Computed values

Within r2SCAN+rVV10, the removal of one surface atom as IrF(g) on F adsorbed on clean Ir(111), coverage 3.9 nm⁻² (0.76 nm² slab cell) (remark: not checked against measurements; an upper bound) is found to have a minimum removal energy over the sites sampled, any ligands coming from the surface of 8.33 eV.

oxygen vacancy in amorphous indium–gallium–zinc oxide (In:Ga:Zn atomic ratio 2:1:1) (independent structural model 7 with 171 atoms) was studied in DD-PBE0 + transition-state theory with r2SCAN prefactors (remark: a learned potential made the glass; not checked against measurements; corrected for the glass's own relaxation), where its Arrhenius E<sub>a</sub> of defect diffusivity D, charge +2, 100–400 °C equals 1.28 eV and its log10 of the pre-exponential factor of the diffusion coefficient in cm²/s, q = +2, from 100 to 400 °C equals -1.4.

Within ωB97X-D3(BJ), gaseous SiH2(tBu) (name: (tert-butyl)dihydridosilicon) is found to have a zero point energy (ZPE) of 3.741 eV.

Ge in place of one Ni atom 0.7 Å below the Si-terminated NiSi2(111) surface (Ge relaxes off the site) was studied in rev-vdW-DF2, where its vertical offset of Ge above the highest atoms of the clean substrate equals 1.52 Å, its deviation of the germanium atom from the regular lattice position equals 2.24 Å, its nearest-neighbor Ge–Si distance equals 2.58 Å, its Bader net atomic charge Q(Ge) equals 0.12 e and its largest atomic displacement in the host lattice equals 0.13 Å.